Computed values

Ba2SrTi3O9 [Amm2] (-1% biaxial strain in the (001) plane) was studied in PBEsol, where its mean atomic volume equals 12 Å3/atom.
Cs<sub>2</sub>RbFe<sub>3</sub>F<sub>9</sub> [R-3m, no. 166] was studied in r2SCAN, where its maximum local spin moment equals 3.680 Bohr magnetons.
Within r2SCAN, ordered CsPbCl<sub>1.5</sub>I<sub>1.5</sub> [P-4m2, no. 115] (remark: doubtful: it includes the strain energy of another functional's geometry) is found to have a formation energy per atom of -1.5 eV atom⁻¹.
Within PBEsol, InGaAl6N8 [Pm] (-1.2% uniaxial strain along [010]) is found to have a mean atomic volume of 11 Å3/atom.
Ni<sub>3</sub>GaN [Pm-3m, no. 221] was studied in LDA, where its DOS within ~0.2 eV of E<sub>F</sub> equals 0.361 states/eV per atom.
NbTi2MoC4 [Cmm2] was studied in PBE, where its D<sub>calc</sub> equals 6.314 g/cm^3, its mean distance to the closest neighbouring atom equals 2.186 Å, its a equals 5.603 Å, its b lattice parameter equals 5.995 Å, its lattice constant c equals 5.208 Å and its mean Ti-site bond distance (CN = 6) equals 2.246 Å.
CdZnO2 [P3m1] (at 20 GPa) was studied in HSE06, where its theoretical minimum direct energy gap equals 1.503 eV.
Within PBE, LuTaO<sub>4</sub> [P-4m2, no. 115] (remark: doubtful: it includes the strain energy of another functional's geometry) is found to have a formation energy per atom of -2.9 eV atom⁻¹.
Within MACE-MPA-0 (machine-learned potential), ordered CdIn<sub>0.5</sub>Al<sub>1.5</sub>O<sub>4</sub> [Cm, no. 8] (remark: without LO-TO splitting) is found to have a top zone-centre optical mode of 646 cm-1.
Pt6AgZn [P4/mmm] (+1% uniaxial strain along [100]) was studied in PBEsol, where its lattice constant c equals 7.778 Å, its D<sub>calc</sub> equals 18.67 g/cm^3, its mean distance to the closest neighbouring atom equals 2.726 Å, its shortest Pt nearest-neighbour distance equals 2.708 Å, its longest Pt bond length in the first coordination shell equals 2.814 Å and its average transverse strain equals -0.397 %.
Within HSE06, AlGaN2 [P3m1] (at 3 GPa) is found to have a theoretical energy band gap of 4.0 eV.
Si<sub>2</sub>CGe [R3m, no. 160] was studied in PBE (remark: doubtful: it includes the strain energy of another functional's geometry), where its formation energy per atom equals 0.3 eV atom⁻¹.
InGaAlAs<sub>3</sub> [P3m1, no. 156] was studied in GW (G₀W₀@PBE), where its theoretical energy band gap equals 0.6 eV.
In the lab, Mg2Si (Fm-3m) shows a band gap of 0.77 eV (antifluorite, 0 K, indirect). antifluorite Mg<sub>2</sub>Si was studied in HSE06, where its theoretical energy band gap equals 0.6 eV.
TiSiO4 [F-43m] was studied in MACE-MPA-0 (machine-learned potential), where its isotropic shear modulus μ (Hill approximation) equals 26.73 GPa, its polycrystalline Young's modulus (Hill) equals 73.93 GPa, its ν<sub>H</sub> equals 0.383, its aggregate compressional wave velocity V<sub>P</sub> equals 8.711 km s⁻¹, its shear sound speed (polycrystalline) equals 3.796 km s⁻¹ and its Θ<sub>D</sub> (elastic) equals 463.5 K.
Within WC, NbWSi [P-62m, no. 189] is found to have a formation energy per atom of -0.5 eV atom⁻¹.